When orthorhombic CsSr2UO5 in No. 71 is calculated with HSE06, the sizes of the largest moments within atomic spheres (U) is 0.88 μB.